{"compound": "orthorhombic Ra2CdAs2", "space_group": "Cmc21", "method": "r2SCAN+rVV10", "occupation n_4d per Cd atom": 10, "barycentre of the filled part of the Cd 4d band referenced to the valence band edge Ev [eV]": -8.53, "occupation n_4s per As atom": 1.8, "barycentre of the filled part of the As 4s band referenced to the valence band edge Ev [eV]": -9.49, "occupation n_4p per As atom": 4.8, "barycentre of the filled part of the As 4p band referenced to the valence band edge Ev [eV]": -1.32}
{"compound": "monoclinic Li2USeS2", "space_group": "C2/m", "method": "r2SCAN meta-GGA", "occupation n_6d per U atom": 2.4, "occupation n_5f per U atom": 2.9, "occupied U 5f band center relative to the Fermi level [eV]": -1.15, "occupation n_4p per Se atom": 4.7, "occupied Se 4p band center relative to the Fermi level [eV]": -2.87, "occupation n_3p per S atom": 4.7}
{"compound": "cubic Ba2ZrSnO6", "space_group": "Fm-3m", "method": "r2SCAN meta-GGA", "density of states effective mass for electrons [m_0]": 0.96, "effective density of states for electrons at T = 300 K [cm^-3]": 2.4e+19, "energy separation to the next conduction band [eV]": 0.48, "hole effective mass [m_0]": 2.0, "hole density-of-states effective mass [m_0]": 6.7, "Nv at 300 K [cm^-3]": 4.4e+20}
{"compound": "rhombohedral AgVBr6", "space_group": "R-3", "method": "r2SCAN+rVV10 shifted to the HSE06 gap", "RI (long-wavelength limit)": 3.95, "ε∞": 15.6, "n(589 nm)": 1.58, "Δn (long-wavelength limit)": 0.339, "refractive-index anisotropy at 589 nm": 0.579, "direct absorption onset at α = 1 μm⁻¹ [eV]": 0.90}
{"compound": "tetragonal Mn3Rh4Ge", "space_group": "I4/mmm", "method": "r2SCAN meta-GGA", "Mn 3d projected DOS at the Fermi level (states/eV per Mn atom)": 0.50, "Rh 4d projected DOS at the Fermi level (states/eV per Rh atom)": 0.53, "Ge 4s projected DOS at the Fermi level (states/eV per Ge atom)": 0.024, "Ge 4p projected DOS at the Fermi level (states/eV per Ge atom)": 0.12}
{"compound": "CoRh4Ir4", "space_group": "I4/mmm", "method": "r2SCAN meta-GGA", "ΔHf [eV atom⁻¹]": 0.00}
{"compound": "monoclinic BiAuOS", "space_group": "P21", "method": "r2SCAN meta-GGA", "elastic tensor component C11 [GPa]": 49.5, "elastic tensor component C12 [GPa]": 7.5, "elastic tensor component C13 [GPa]": 0.3, "elastic tensor component C22 [GPa]": 65.3, "elastic tensor component C23 [GPa]": 8.8, "elastic tensor component C33 [GPa]": 66.7}
{"compound": "CuAu-ordered GaSb0.5As0.5", "method": "r2SCAN+rVV10", "E_hull [meV per atom]": 35, "crystal binding energy relative to isolated atoms [eV atom⁻¹]": 3.27, "ρ [g cm⁻³]": 5.49, "formation energy per atom including spin-orbit coupling [eV atom⁻¹]": -0.288}
{"compound": "NASICON-type magnesium titanium phosphate", "method": "r2SCAN meta-GGA", "elastic tensor component C15 [GPa]": -2.3}
{"compound": "Ba6In2O", "space_group": "Fm-3m", "method": "r2SCAN meta-GGA", "shear modulus μ [GPa]": 11.0, "E-modulus [GPa]": 28.1, "Poisson ratio (ν)": 0.28, "ρ [g cm⁻³]": 5.01, "inverse volume compressibility [GPa]": 21.4, "universal elastic anisotropy (AU)": 0.22}
{"compound": "rhombohedral SrLa3Pt8", "space_group": "R3m", "method": "r2SCAN meta-GGA", "real relative permittivity (n² − k²) at 633 nm": -5.0, "imaginary part of the relative permittivity at 633 nm": 22}
{"compound": "Ce3O4Br", "space_group": "Cmcm", "method": "r2SCAN+U", "nearest-neighbour Ce–O distance [Å]": 2.29, "nearest-neighbour Ce–Br distance [Å]": 3.32}
{"compound": "HoCuSb2", "space_group": "P4/nmm", "method": "r2SCAN meta-GGA", "imaginary part of the dielectric constant due to interband transitions at 0.5 eV": 21, "imaginary part of the dielectric constant due to interband transitions at 0.75 eV": 19, "imaginary part of the dielectric constant due to interband transitions at 1 eV": 17, "imaginary part of the dielectric constant due to interband transitions at 1.25 eV": 15, "imaginary part of the dielectric constant due to interband transitions at 1.5 eV": 16, "imaginary part of the dielectric constant due to interband transitions at 2 eV": 16}
{"compound": "tetragonal Pa2SbN2", "space_group": "I4/mmm", "method": "r2SCAN meta-GGA", "nearest-neighbour Pa–N distance [Å]": 2.29, "nearest-neighbour Pa–Sb distance [Å]": 3.37}
{"compound": "hexagonal SrBi4Si3O13", "space_group": "P63", "method": "r2SCAN meta-GGA", "valence-band hole effective mass within the ab plane [m_0]": 2.8, "c-axis hole effective mass [m_0]": 2.3}
{"compound": "CaPd4P2", "space_group": "P42/mnm", "method": "r2SCAN meta-GGA", "L* value": 79, "a* value": 1, "b* value": 7, "C*ab": 7}
{"compound": "CuZn3", "space_group": "Pmmn", "method": "r2SCAN meta-GGA", "average Cu Bader charge [e]": -0.21, "average Zn Bader charge [e]": 0.07}
{"compound": "monoclinic Cs3Ca2PuO6", "space_group": "C2/m", "method": "r2SCAN+U", "ΔHf [eV atom⁻¹]": -2.58}
{"compound": "rhombohedral CsPaI6", "space_group": "R-3m", "method": "HSE06 hybrid DFT", "theoretical direct gap Eg^dir [eV]": 2.22, "theoretical Eg (with SOC) [eV]": 2.02, "theoretical smallest same-k valence-to-conduction gap with SOC [eV]": 2.04}
{"compound": "monoclinic K3VO3S", "space_group": "P21/m", "method": "r2SCAN shifted to the HSE06 gap", "direct absorption onset at α = 1 μm⁻¹ [eV]": 4.40, "theoretical absorption threshold measured from the band-gap energy [eV]": 0.06, "direct absorption onset at α = 10 μm⁻¹ [eV]": 4.45, "α_direct at λ = 589 nm [per μm]": 0.00, "ideal solar cell efficiency for a 0.5 μm thick absorber with direct absorption only [%]": 0.0}
{"compound": "monoclinic SrCuInSe3", "space_group": "P21/m", "method": "r2SCAN+rVV10", "avg. Bader vol. (Sr) [Å^3]": 19.3, "avg. Bader vol. (Cu) [Å^3]": 13.4, "avg. Bader vol. (In) [Å^3]": 16.5, "avg. Bader vol. (Se) [Å^3]": 32.0}
{"compound": "CaZnSnO4", "space_group": "Imma", "method": "r2SCAN meta-GGA", "elastic tensor component C11 [GPa]": 191, "elastic tensor component C12 [GPa]": 75.4, "elastic tensor component C13 [GPa]": 128, "elastic tensor component C22 [GPa]": 243, "elastic tensor component C23 [GPa]": 116, "elastic tensor component C33 [GPa]": 148}
{"compound": "SrHfO3", "space_group": "R-3c", "method": "r2SCAN + spin-orbit coupling", "spin-orbit-induced spin splitting in the valence band [meV]": 0.00, "α (VB spin splitting) [eV Å]": 0.00, "split-off gap in the conduction band [eV]": 0.26, "CB spin splitting [meV]": 0.00, "conduction-band spin-splitting coefficient α [eV Å]": 0.00}
{"compound": "tetragonal ordered Rb2Se0.8S0.2", "space_group": "I4/m", "method": "r2SCAN+rVV10", "avg. Bader vol. (Rb) [Å^3]": 31.5, "avg. Bader vol. (Se) [Å^3]": 53.1, "avg. Bader vol. (S) [Å^3]": 46.9}